Computed values

We ran a photovoltaic cell's simulation (drift-diffusion, with HSE06's gap and AMSET on r²SCAN's bands) on chalcopyrite CdSiAs2 (I-42d) (light: sun, lifetime: 1, gap: HSE06, bands: semilocal) and found that its solar cell efficiency is 18.3 %, its open-circuit voltage (VOC) in sunlight is 0.76 V, its short-circuit responsivity under the solar spectrum is 306 mA/W and its solar cell fill factor in sunlight is 78 %.

We ran a photovoltaic cell's simulation (drift-diffusion, with HSE06's gap and AMSET on r²SCAN's bands) on ordered MoTe0.5Se1.5 (P21/m) (light: sun, lifetime: 1, gap: HSE06, bands: semilocal) and found that its solar cell efficiency is 8.2 %, its open-circuit voltage (VOC) in sunlight is 0.53 V, its short-circuit responsivity under the solar spectrum is 218 mA/W and its solar cell fill factor in sunlight is 72 %.